Simulation summary

| compound | functional | remark | bond dissociation energy D_0 [eV] |
|---|---|---|---|
| reaction RuO3F2(g) → RuO2F2(g) + O(g) | PBE0-D3(BJ)//ωB97X-D3(BJ) | not checked against measurements | 1.84 |